DFT results

Task: estimate the PBEsol ΔSCF on HSE06 geometries result for an O atom (bonded to 4 Zr at 2.04 to 2.30 Å; 2.4 Å from the defect's centre; 6.0 Å into the amorphous ZrO2 from the other interface) at an O vacancy (charge +1; spin moment 1 μB; 5.7 Å into the amorphous ZrO2 from the interface) in a stack of amorphous ZrO2 on amorphous Al2O3 (remark: atoms' shifts narrowly missed their lab check; one small model of the interface).
Answer: ΔE_B^initial(O 1s) vs. the same atom without the defect 0.44 eV and final-state (screening) contribution to the O 1s binding energy shift relative to the same atom in the defect-free structure -0.03 eV

Task: estimate the r2SCAN ΔSCF on r2SCAN+rVV10 geometries result for a surface O atom (bonded to Si, and to Ge of the adsorbate; 0.3 Å below the adsorbate-free surface's top heavy atom) beside the adsorbed product of the step O-GeCl3* + Sb(SiMe3)3 → O-GeCl2(Sb(SiMe3)2)* + SiMe3Cl (earlier: GeCl4 binds at O-H and loses Cl as HCl) on α-cristobalite SiO2(101) with 4.9 single silanols per nm² (coverage 0.61 per nm²) (remark: its lab check passed, but had no case like this; the product may have lower forms).
Answer: initial-state O 1s chemical shift referenced to the substrate signal 0.17 eV

Q: What does r2SCAN ΔSCF on r2SCAN+rVV10 geometries give for a surface O atom (bonded to 2 La, and to W of the adsorbate; 0.2 Å above the adsorbate-free surface's top heavy atom) beside the adsorbed product of the step O-H* + WF6 → O-WF5* + HF on hydroxylated hexagonal La2O3(0001) (10.0 OH/nm²) (areal coverage of 0.83 per square nanometer) (remark: its lab check passed, but had no case like this; one of several forms of this termination; the surface is metastable, as it has a lower form; the substrate's O line converged slowly; the product may have lower forms)?
A: The initial-state O 1s chemical shift referenced to the substrate signal is 1.40 eV.

Task: estimate the r2SCAN ΔSCF on r2SCAN+rVV10 geometries result for an O atom (bonded to O and 2 Zn of the surface) of adsorbed atomic O on hydroxylated wurtzite ZnO(0001), with 5.6 bridging OH per nm² (coverage 0.92 per nm²) (remark: the slab has an unscreened polarization field; the slab's own field lowers the top's lines by roughly 0.2 eV against the substrate's; a bond of the surface opens).
Answer: initial-state O 1s chemical shift referenced to the substrate signal 0.86 eV

Q: What does PBEsol ΔSCF on HSE06 geometries give for an O atom (bonded to 1 Zn at 1.91 Å and 2 In at 2.04 to 2.14 Å; 5.2 Å from the defect's centre; 5.3 Å into the amorphous InGaZnO4 from the interface) at a Ga vacancy with added 2 H (charge +2; spin moment 1 μB; 2.3 Å into the amorphous InGaZnO4 from the interface) in a stack of amorphous HfO2 on amorphous InGaZnO4 (remark: atoms' shifts narrowly missed their lab check; one small model of the interface; includes a wider rearrangement of the stack; atoms move off their sites)?
A: The initial-state contribution to the O 1s core-level shift relative to the mean line position inside defect-free amorphous InGaZnO4 is -0.41 eV and the O 1s binding energy shift arising from final-state effects, relative to the average line inside the amorphous InGaZnO4 in the absence of the defect is -0.11 eV.

Task: estimate the r2SCAN ΔSCF on r2SCAN+rVV10 geometries result for an O atom (in a molecule with no bond to the surface; bonded to C; one of 6 alike) of intact adsorbed dicobalt hexacarbonyl tert-butylacetylene on hydroxylated α-Al2O3(0001), with 15.3 bridging OH per nm² (coverage 0.73 per nm²) (remark: its lab check passed, but had no case like this).
Answer: initial-state O 1s chemical shift referenced to the substrate signal 4.40 eV

Q: What does PBEsol ΔSCF on HSE06 geometries give for an O atom (bonded to 1 Si at 1.69 Å and 2 Al at 1.85 to 1.94 Å; 4.7 Å from the defect's centre; 0.8 Å into the amorphous Al2O3 from the interface) at an O vacancy (charge +1; spin moment 1 μB; 2.6 Å into the amorphous Al2O3 from the interface) in a stack of Al2O3 on SiO2 (both amorphous) (remark: atoms' shifts narrowly missed their lab check; one small model of the interface)?
A: The ΔE_B^initial(O 1s) vs. the same atom without the defect is 2.27 eV and the final-state (screening) contribution to the O 1s binding energy shift relative to the same atom in the defect-free structure is -0.11 eV.

Task: estimate the r2SCAN ΔSCF on r2SCAN+rVV10 geometries result for a surface O atom (bonded to O and 2 Hf; level with the adsorbate-free surface's top heavy atom; one of 2 alike) beside reacted F2 (split into 2 × F (on Hf)) on clean monoclinic HfO2(001) slab (areal coverage of 0.95 per square nanometer) (remark: its lab check passed, but had no case like this; the surface is metastable, as it has a lower form; other products may be lower).
Answer: initial-state O 1s chemical shift referenced to the substrate signal 1.36 eV